Computed values

transition-state theory on RPBE//r2SCAN+rVV10 predicts that the etch step (*Ge)SiH2(OH) + HCl(g) → *GeH + SiH2Cl(OH)(g) (HCl breaking the last Si-Ge back bond) on H-covered Ge(111) with one adatom bound to each topmost Ge (1.25 nm² cell) (remark: r2SCAN+rVV10 missed its lab check on barriers) has a log10 of the rate of crossing the barrier in s⁻¹ (from the gas at 1 Torr, per free site, 25 °C) of -22.1, a log10 of the rate of crossing the barrier in s⁻¹ (from the gas at 1 Torr, per free site, 250 °C) of -11.6 and a log10 of the rate of crossing the barrier in s⁻¹ (from the gas at 1 Torr, per free site, 600 °C) of -5.9.
transition-state theory on RPBE//r2SCAN+rVV10 gives the etch step CF3I(g) → CF2 (on 1 Ga) + F (on 1 Ga) + I (on 1 P) (CF3I breaking its C-I bond) on (110)-oriented GaP with a clean surface (1.25 nm² cell) (remark: not checked against measurements) a log10 of the rate of crossing the barrier in s⁻¹ (from the gas at 1 Torr, per free site, 25 °C) of -23.7, a log10 of the rate of crossing the barrier in s⁻¹ (from the gas at 1 Torr, per free site, 250 °C) of -12.7 and a log10 of the rate of crossing the barrier in s⁻¹ (from the gas at 1 Torr, per free site, 600 °C) of -6.6.
transition-state theory on rev-vdW-DF2//r2SCAN+rVV10 predicts that the ligand transfer F* + HI → I* + HF, which hands I to a top Hf atom (originally bonded to 6 F) on HfF₄(100) (1.52 nm² cell) (remark: r2SCAN+rVV10 missed its lab check on barriers; a lower path may exist; the products lie above the transition state) has a log10 of the rate of crossing the barrier in s⁻¹ (from the gas at 1 Torr, per free site, 150 °C) of -0.1, a log10 of the rate of crossing the barrier in s⁻¹ (from the gas at 1 Torr, per free site, 250 °C) of 0.3, a log10 of the rate of crossing the barrier in s⁻¹ (from the gas at 1 Torr, per free site, 350 °C) of 0.6, a log10 of the rate constant of crossing the barrier in s⁻¹ (from the adsorbed state, 150 °C) of 5.3, a log10 of the rate constant of crossing the barrier in s⁻¹ (from the adsorbed state, 250 °C) of 6.6 and a log10 of the rate constant of crossing the barrier in s⁻¹ (from the adsorbed state, 350 °C) of 7.5.
transition-state theory on RPBE//r2SCAN+rVV10 predicts that the reaction O-H* + SiBr4 → O-SiBr3* + HBr (first ligand exchange) on hydroxylated α-Al₂O₃(0001) surface bearing 15.3 bridging OH per nm² (1.37 nm² cell) (remark: r2SCAN+rVV10 missed its lab check on barriers) has a log10 of the rate of crossing the barrier in s⁻¹ (from the gas at 1 Torr, per free site, 100 °C) of -21.4, a log10 of the rate of crossing the barrier in s⁻¹ (from the gas at 1 Torr, per free site, 200 °C) of -16.7, a log10 of the rate of crossing the barrier in s⁻¹ (from the gas at 1 Torr, per free site, 300 °C) of -13.6 and a log10 of the rate of crossing the barrier in s⁻¹ (from the gas at 1 Torr, per free site, 400 °C) of -11.4.
transition-state theory on HSE06-D3(BJ)//r2SCAN+rVV10 predicts that the reaction O-BH2* + NH3 → O-BH(NH2)* + H2 (co-reactant's ligand exchange; following O-H* + BH3 → O-BH2* + H2; the grafted B is bonded to one O of the surface) on hydroxylated α-cristobalite SiO₂(101) (single silanols, 4.9 OH/nm²) (1.63 nm² cell) (remark: r2SCAN+rVV10 missed its lab check on barriers) has a log10 of the rate of crossing the barrier in s⁻¹ (from the gas at 1 Torr, per free site, 300 °C) of 2.2, a log10 of the rate of crossing the barrier in s⁻¹ (from the gas at 1 Torr, per free site, 400 °C) of 1.9, a log10 of the rate constant of crossing the barrier in s⁻¹ (from the adsorbed state, 100 °C) of -1.7, a log10 of the rate constant of crossing the barrier in s⁻¹ (from the adsorbed state, 200 °C) of 1.2, a log10 of the rate constant of crossing the barrier in s⁻¹ (from the adsorbed state, 300 °C) of 3.2 and a log10 of the rate constant of crossing the barrier in s⁻¹ (from the adsorbed state, 400 °C) of 4.5.
transition-state theory on HSE06-D3(BJ)//r2SCAN+rVV10 with a ωB97M-V cluster correction gives the etch step (*Ge)2(*SiH)Ge• + COF2(g) → (*Ge)2(*SiH)GeF + COF(g) (the dangling bond taking F from COF2) on hydrogen-passivated Si₀.₅Ge₀.₅(100)-2×1 surface with a single H bonded to every dimer atom (1.22 nm² cell) (remark: r2SCAN+rVV10 missed its lab check on barriers; one random arrangement of the alloy; semilocal DFT tends to lower or remove radicals' barriers) a log10 of the rate of crossing the barrier in s⁻¹ (from the gas at 1 Torr, per free site, 25 °C) of -21.5, a log10 of the rate of crossing the barrier in s⁻¹ (from the gas at 1 Torr, per free site, 250 °C) of -11.1, a log10 of the rate of crossing the barrier in s⁻¹ (from the gas at 1 Torr, per free site, 600 °C) of -5.3, a log10 of the rate constant of crossing the barrier in s⁻¹ (from the adsorbed state, 25 °C) of -14.0 and a log10 of the rate constant of crossing the barrier in s⁻¹ (from the adsorbed state, 250 °C) of -2.6.
transition-state theory on RPBE//r2SCAN+rVV10 predicts that the reaction O-Zr(C5H5)(NMe2)2* + H2O → O-Zr(C5H5)(NMe2)(OH)* + HNMe2 (co-reactant's ligand exchange; following O-H* + ZrCp(NMe2)3 → O-Zr(C5H5)(NMe2)2* + HNMe2; the grafted Zr is bonded to two O of the surface) on hydroxylated monoclinic HfO2(-111), with 2.3 terminal OH and 2.3 bridging OH per nm² (1.31 nm² cell) (remark: r2SCAN+rVV10 missed its lab check on barriers; a higher saddle may lie on the way; the barrier may be largely the molecule's release from another site) has a log10 of the rate of crossing the barrier in s⁻¹ (from the gas at 1 Torr, per free site, 300 °C) of -10.6, a log10 of the rate of crossing the barrier in s⁻¹ (from the gas at 1 Torr, per free site, 400 °C) of -8.8, a log10 of the rate constant of crossing the barrier in s⁻¹ (from the adsorbed state, 100 °C) of -12.8, a log10 of the rate constant of crossing the barrier in s⁻¹ (from the adsorbed state, 200 °C) of -7.4, a log10 of the rate constant of crossing the barrier in s⁻¹ (from the adsorbed state, 300 °C) of -3.9 and a log10 of the rate constant of crossing the barrier in s⁻¹ (from the adsorbed state, 400 °C) of -1.4.
transition-state theory on RPBE//r2SCAN+rVV10 predicts that the etch step (*Si)2(*SiI)SiI + H2O(g) → (*Si)2SiI(OH) + *SiHI (H2O breaking the Si-Si dimer bond) on Si(100)(2×1) with two I atoms per dimer (one on each Si) (1.18 nm² cell) (remark: r2SCAN+rVV10 missed its lab check on barriers; a higher saddle may lie on the way; a lower path may exist; includes the strain of a crowded layer) has a log10 of the rate of crossing the barrier in s⁻¹ (from the gas at 1 Torr, per free site, 25 °C) of -43.9, a log10 of the rate of crossing the barrier in s⁻¹ (from the gas at 1 Torr, per free site, 250 °C) of -24.1 and a log10 of the rate of crossing the barrier in s⁻¹ (from the gas at 1 Torr, per free site, 600 °C) of -13.3.